Calculated properties

a Si dangling bond (backed by three N) with added S near the interface of SiO2 on Si3N4, 2.0 Å into the amorphous Si3N4 from interface 1 | HSE06 (remark: one site in one model; the site was built around H, so may be tight; a lower structure may be missing; not checked against measurements) | passivation reaction energy (negative if exothermic) exchanging atoms with orthorhombic S8 (Fermi level at mid-gap of amorphous Si3N4): -1.59 eV | energy of the passivation reaction with H$_2$S that releases H$_2$ (negative = exothermic), E$_F$ at midgap of amorphous Si$_3$N$_4$: -1.16 eV